| formula | case | theory | remark | Hf 4f7/2 BE (vs. E_vac of the adsorbate-free surface, one-point calibration to experiment) [eV] |
|---|---|---|---|---|
| amorphous HfO2 with 6.7 F per nm² | surface Hf atom (bonded to 5 O and F, and to Ru of the adsorbate; 3.3 Å below the adsorbate-free surface's top heavy atom) beside intact adsorbed RuCp2, coverage 0.84 per nm² | PBEsol ΔSCF on r²SCAN+rVV10 geometries | its lab check passed, but had no case like this; one small patch, and a learned potential made the glass; the surface is metastable, as it has a lower form; its calibration, in a metal, may not carry over; less sure for a transition metal in a compound | 22.19 |